Simulation summary

| formula | system | method | remark | deformation energy of the surface [eV] | molecular deformation energy on adsorption [eV] | interaction term of the adsorption energy, with adsorbate and surface in their deformed geometries [eV] | ΔEc,nl on adsorption (nonlocal dispersion term) [eV] |
|---|---|---|---|---|---|---|---|
| BuNH2 adsorbed on hydroxylated monoclinic ZrO2(-111), with 4.5 bridging OH per nm² | adsorbed without dissociation, 0.75/nm² | r2SCAN+rVV10 | a bond of the surface opens | 0.38 | 0.09 | -2.03 | -0.40 |